Calculated properties

Within TASK, interstitial C near the interface of nitrided SiO$_2$ on 4H-SiC(11-20) (5.3 Å into the amorphous SiO2 from interface 2, bonded to 1 O + 1 Si at charge +2, bonded to 1 O + 2 Si at charge -1) (remark: one site in one model; one charge is only metastable; includes a wider rearrangement of the stack; the same calculation in HSE06 missed its lab check) is found to have a (+2/+1) charge transition level above the VBM of 4H-SiC of -0.10 eV, a (+2/0) charge transition level above the VBM of 4H-SiC of -0.16 eV, a (+1/0) charge transition level above the VBM of 4H-SiC of -0.21 eV and a (0/-1) charge transition level above the VBM of 4H-SiC of 3.48 eV.